{"formula": "Sr2Au2InGa5", "sg": "C2", "xc": "HSE", "D(E) averaged from about 0.2 eV below to about 0.2 eV above EF [states/eV per atom]": 0.315}
{"formula": "BaIrF₆", "sg": "R-3m", "xc": "SevenNet-0 (machine-learned potential)", "heat of formation [eV per atom]": -2.43}